DFT results

Task: estimate the r2SCAN result for AgAl<sub>7</sub>Ca<sub>2</sub> (P4mm).
Answer: average Bader charge of Ca 1.38 e, average Bader charge of Ag -2.08 e and average Bader charge of Al -0.10 e

Q: What does r2SCAN give for Ga<sub>12</sub>IrLa<sub>2</sub> (P4/nbm)?
A: The average Bader charge of La is 1.43 e, the average Bader charge of Ir is -1.45 e and the average Bader charge of Ga is -0.12 e.

Task: estimate the r2SCAN result for MgCu2-type Ni<sub>2</sub>Y.
Answer: average Bader charge of Y 1.48 e and average Bader charge of Ni -0.74 e

Task: estimate the r2SCAN result for Ca<sub>3</sub>S<sub>4</sub>Y (Cmmm).
Answer: average Bader charge of Ca 1.47 e, average Bader charge of Y 1.88 e and average Bader charge of S -1.57 e